Calculated properties

| Formula | Space group | Theory | Remark | Exothermicity of the reaction with ice [eV per molecule] |
|---|---|---|---|---|
| U3P3S | P21/m | DFT (r2SCAN) | the crystal is unstable | 3.09 |
| U3Sb2As3 | I4/mmm | r2SCAN+rVV10 | the crystal is unstable | 2.29 |